## Sr3ZrTi2O9 in No. 164, under uniaxial strain of +3% in the [0001] direction, other dimensions fixed
DFT-LDA results
E(ε) − E(0): 9.390 meV atom⁻¹
σ (uniaxial, tension positive): 8.279 GPa

## FeCoSi4 in No. 166, -1.2% uniaxial strain parallel to [1-100]
PET-OMat-S (machine-learned potential) results
E(ε) − E(0): 0.916 meV atom⁻¹
σ (uniaxial, tension positive): -2.052 GPa